Calculated properties

Formula, Space group, Functional, Result
TlIn₃S₅, C2/m, HSE06, computed smallest valence-to-conduction band separation at the same k-point 2.65 eV; computed SOC-corrected band gap 2.53 eV
BNO₄, P2₁2₁2₁, r²SCAN+rVV10, computed smallest valence-to-conduction band separation at the same k-point 4.23 eV
SiTeO₅, C2, r²SCAN+rVV10, computed smallest valence-to-conduction band separation at the same k-point 2.17 eV
AlTiTaO₆, P321, HSE06, computed smallest valence-to-conduction band separation at the same k-point 4.69 eV; computed SOC-corrected band gap 4.65 eV; mass density 6.47 g cm⁻³; energy relative to competing phases 17 meV/atom
Ga₂O(CN₂)₂, Cm, r²SCAN+rVV10, computed smallest valence-to-conduction band separation at the same k-point 2.65 eV
Zn₃SnO₅, Pmn2₁, r²SCAN+rVV10, computed smallest valence-to-conduction band separation at the same k-point 1.10 eV
AlO(NO₃), P2₁, HSE06, computed smallest valence-to-conduction band separation at the same k-point 5.43 eV
Ge3MoSe6, P1, r²SCAN+rVV10, computed smallest valence-to-conduction band separation at the same k-point 0.66 eV
NaBaAsO₄, P3m1, HSE06, computed smallest valence-to-conduction band separation at the same k-point 5.62 eV; computed SOC-corrected band gap 5.62 eV; mass density 4.61 g cm⁻³; energy relative to competing phases 22 meV/atom
VSeF₂, P2₁/c, r²SCAN+U+rVV10, computed smallest valence-to-conduction band separation at the same k-point 1.06 eV
Bi₂UO₆ (bismuth uranate), P3̄m1, HSE06, computed smallest valence-to-conduction band separation at the same k-point 3.14 eV
CaZnMnN2, P3m1, HSE06, computed smallest valence-to-conduction band separation at the same k-point 1.67 eV
TiMo4S8, F-43m, r2SCAN, computed smallest valence-to-conduction band separation at the same k-point 0.67 eV; computed SOC-corrected band gap 0.54 eV
CsRb₂TlAt₄, P4/mmm, HSE06, computed smallest valence-to-conduction band separation at the same k-point 3.14 eV
Cu₂CoScO₅, Cmce, r²SCAN+U, computed smallest valence-to-conduction band separation at the same k-point 1.39 eV
GdScO₃ (gadolinium scandate), Cmcm, r2SCAN, computed smallest valence-to-conduction band separation at the same k-point 3.01 eV
RbLiCu₂Cl₄, I222, HSE06, computed smallest valence-to-conduction band separation at the same k-point 4.67 eV; computed SOC-corrected band gap 3.73 eV
GaGe₃N₅, C2/m, r2SCAN, computed smallest valence-to-conduction band separation at the same k-point 1.71 eV
RbSrSb, P4/nmm, HSE06, computed smallest valence-to-conduction band separation at the same k-point 1.92 eV
CoCO₃ (cobalt carbonate), R3̄c, HSE06, computed smallest valence-to-conduction band separation at the same k-point 4.72 eV
CsPbAsSe₃, P2₁3, HSE06, computed smallest valence-to-conduction band separation at the same k-point 1.82 eV; computed SOC-corrected band gap 1.44 eV
Bi₂Po₂Te, Pnma, r²SCAN+rVV10, computed smallest valence-to-conduction band separation at the same k-point 0.07 eV
Ca₂VO₄F, P2₁/c, r2SCAN, computed smallest valence-to-conduction band separation at the same k-point 4.27 eV
AcAs, Fm3̄m, HSE06, computed smallest valence-to-conduction band separation at the same k-point 0.70 eV